DFT results

1. a-InGaZnO4 (cooling rate 3 K/ps), O atom (neighbours Ga at 1.88 Å (which has 4 O), Ga at 2.03 Å (5 O), In at 2.12 Å (5 O); 2.09 Å from the defect) at an O vacancy (charge +2; the missing O was bonded to 1 In, 1 Ga and 2 Zn; nearest metals Ga at 1.9 Å, In at 2.1 Å, Zn at 2.5 Å, Zn at 2.5 Å and In at 3.7 Å): r2SCAN with a full core hole (remark: such values missed their lab check; a learned potential made the glass) O K-edge absorption onset shift relative to the same atom without the defect -0.28 eV, O K-edge XANES centroid shift (same atom, with defect minus without) 0.05 eV
2. a shorted capacitor of polar (Pca21) HfO2 (001) between N-ended HfN(111) electrodes, 8 cation planes thick, rock-salt HfN strained to fit the film, abrupt single-domain model, polarization counted from cubic fluorite: PBEsol on r2SCAN+rVV10 geometries (remark: not checked against measurements; the electrode is strained by up to 5.8%; an electrode reconstructed) out-of-plane E-field in the film (negative if depolarizing) 1.8 MV/cm
3. β-Si3N4(0001) with NH2 and NH coverages of 6.0 and 6.0 nm⁻², band of the rock of NH2 bonded to Hf and Si (mixed with the Si-N stretch of NH2 bonded to Hf and Si; one mode per cell) at the reacting site before the step N-HfCl(NH2)2* + NH3 → N-Hf(NH2)3* + HCl (earlier: HfCl4 binds at N-H and loses Cl as HCl, then NH3 replaces the grafted group's Cl with NH2, releasing HCl (twice)), in-plane cell area of 1.5 nm²: r2SCAN+rVV10 (remark: less sure, as it couples to atoms that were held) band composition (share of the assigned motion) 24 %
4. wurtzite ZnO (P63mc), vacancy-silver pair (V_{Zn}–Ag_{Zn}), net spin moment: 0 μB for charge -1, 1 μB for charge -2: HISS mass-weighted atomic displacement between the relaxed -1 and -2 charge states 2.15 amu^½ Å, largest atomic displacement between the -1 and -2 charge states 0.26 Å
5. Al(acac)(CH3)2/Cu(111), acac: acetylacetonate: RPBE//rev-vdW-DF2 (remark: the same calculation in rev-vdW-DF2 missed its lab check) surface binding energy of the adsorbate, Eb (negative if bound) 0.38 eV, formation energy referenced to solid Al and gas-phase CH4, H2O and H2 6.17 eV
6. amorphous indium gallium oxide with an atomic In:Ga ratio of 1:5, Ga atom (bonded to 4 O; 3.89 Å from the defect) at an O vacancy (charge 0; the missing O was bonded to 1 In and 2 Ga; nearest metals Ga at 1.4 Å, In at 1.7 Å, Ga at 2.6 Å, Ga at 3.5 Å and Ga at 3.5 Å): LAK on r2SCAN geometries (remark: such values missed their lab check; a learned potential made the glass; includes a lasting rearrangement of the glass; the sign means little, as η is near 1) ⁷¹Ga C_Q 14.3 MHz
7. the third transition state in the aqueous cleavage of the Hf-O bond of Hf(OH)3-OHf(OH)3 (a cluster model of HfO2) by HF, 1 further explicit water, etchant at 1 mol/L, a path on which the metal first binds the new group; at this point: Hf-O breaks: ωB97M-V/SMD//B3LYP-D4 WBI(Hf–O_leaving) 0.06, IAO partial charge of the central Hf 1.93 e, IAO charge on the leaving O -0.86 e
8. bare (100)-oriented TiN surface, ordered monolayer of the thiol C11H22S (R-SH → RS* + ½ H2, R = undec-10-enyl): rev-vdW-DF2 (remark: not checked against measurements; a small difference, which magnifies errors) energy change per molecule added on taking the packing density from 3.20 to 3.74 per nm² (negative if energy is released) -1.6 eV, energy change per molecule added on taking the packing density from 3.74 to 4.48 per nm² (negative if energy is released) -2.2 eV